TiNbSi4 (Pmma); DFT (LDA) (remark: doubtful: it includes the strain energy of another functional's geometry); formation enthalpy: -0.59 eV/atom
periclase (MgO); PBE+D3; formation enthalpy: -2.79 eV/atom; vs experiment: formation enthalpy -601.6 kJ/mol